DFT results

When As2LaPd2 in I4/mmm (+3% biaxial strain in the (001) plane) is calculated with DFT-PBEsol, the volume per atom is 19 Å^3/atom.
When La2YLuO6 in P3m1 is calculated with MACE-MPA-0 (machine-learned potential), the wavenumber of the lowest-lying optical phonon at the Brillouin zone centre (negative if imaginary) is 52.82 cm-1.
When O9Pb3Ti2Zr in Pmm2 (-2% biaxial strain in the (100) plane) is calculated with DFT-r2SCAN, the unit-cell parameter a is 4.040 Å, the lattice parameter b is 11.59 Å, the c lattice constant is 4.235 Å, the theoretical density is 7.974 g cm⁻³, the avg. NN distance rNN is 2.021 Å and the shortest Pb–neighbor distance in the first coordination shell is 2.472 Å.
We ran DFT-PBE on zinc-blende InP in F-43m and found that its ΔHf is -0.2 eV/atom. Measurements on it find a formation enthalpy of -88.7 kJ/mol (298 K).